Computed values

1. AgCaAsO<sub>4</sub> (space group #62), neutral V<sub>O</sub>, O-rich growth conditions: r²SCAN energy of formation 2.5 eV
2. BaSr3Ti4O12 (space group P4/mmm), neutral O vacancy, O-rich: r²SCAN energy of formation 4.7 eV
3. MoVO<sub>2</sub> (space group #166), neutral v<sub>O</sub>, O-rich growth conditions: r²SCAN energy of formation 2.4 eV
4. CuGa5Se8 (space group P-42m), neutral Ga vacancy, Ga-rich: r²SCAN+rVV10 energy of formation 1.9 eV
5. ScRbO<sub>2</sub> (space group #194), neutral V<sub>O</sub>, O-rich growth conditions: r²SCAN energy of formation 7.1 eV
6. NaGaP (space group C2/m), neutral Ga vacancy, Ga-rich: r²SCAN energy of formation 2.2 eV
7. CdSb<sub>2</sub>S<sub>4</sub> (space group #12), neutral V<sub>Sb</sub>, Sb-rich growth conditions: r²SCAN+rVV10 energy of formation 2.5 eV
8. Bi2NiMnO6 (space group P21/c), neutral O vacancy, O-rich: r²SCAN energy of formation 3.3 eV
9. rocksalt CdTe, neutral V<sub>Te</sub>, Te-rich growth conditions: r²SCAN+rVV10 energy of formation 0.9 eV
10. PtY<sub>2</sub>Ge (space group #11), neutral V<sub>Y</sub>, Y-rich growth conditions: r²SCAN energy of formation 4.1 eV
11. ZrV2Se4 (space group Cm), neutral Se vacancy, Se-rich: r²SCAN+rVV10 energy of formation 4.1 eV
12. FeCd<sub>2</sub>SbO<sub>6</sub> (space group #146), neutral V<sub>O</sub>, O-rich growth conditions: r²SCAN+U energy of formation 3.7 eV
13. ScMo2O6 (space group P42/mnm), neutral O vacancy, O-rich: r²SCAN energy of formation 5.3 eV
14. Al<sub>4</sub>Zr<sub>2</sub>HfC<sub>6</sub> (space group #166), neutral V<sub>C</sub>, C-rich growth conditions: r²SCAN energy of formation 0.0 eV
15. Cu3GaS4 (space group I-42m), neutral S vacancy, S-rich: r²SCAN energy of formation 1.8 eV
16. In<sub>7</sub>Pd<sub>2</sub>Ca (space group #139), neutral V<sub>Ca</sub>, Ca-rich growth conditions: r²SCAN energy of formation 2.0 eV
17. GaCdON (space group #29), neutral V<sub>N</sub>, N-rich growth conditions: r²SCAN energy of formation 1.6 eV
18. ZrBaTe<sub>3</sub> (space group #62), neutral V<sub>Zr</sub>, Zr-rich growth conditions: r²SCAN+rVV10 energy of formation 4.6 eV
19. GaTi4N3 (space group P63/mmc), neutral N vacancy, N-rich: r²SCAN energy of formation 3.4 eV
20. AgCuCdSiS4 (space group I-4), neutral S vacancy, S-rich: r²SCAN energy of formation 2.5 eV
21. V<sub>2</sub>Hf<sub>2</sub>C<sub>3</sub> (space group #166), neutral v<sub>C</sub>, C-rich growth conditions: r²SCAN energy of formation 1.9 eV
22. CoFe<sub>2</sub> (space group #139), neutral V<sub>Co</sub>, Co-rich growth conditions: r²SCAN energy of formation 2.3 eV
23. ordered Mg<sub>0.2</sub>Cd<sub>0.8</sub>Te (space group #119), neutral V<sub>Cd</sub>, Cd-rich growth conditions: r²SCAN+rVV10 energy of formation 2.9 eV
24. RhHo<sub>6</sub>Sb<sub>2</sub> (space group #189), neutral V<sub>Sb</sub>, Sb-rich growth conditions: r²SCAN+rVV10 energy of formation 4.4 eV